Computed values

Crystal, Symmetry, System, Functional, Remark, Result
orthorhombic Sr-Rh-Ga compound SrRh2Ga2, No. 70, "(0 1 0) surface, 5.2 Å film", GAM, -, calculated band gap 0.00 eV
cubic Yb-Pb compound YbPb3, No. 221, "(1 1 1) surface, 11.1 Å film", HSE06, doubtful, density of states within about 0.2 eV of the Fermi level 0.341 states/eV per atom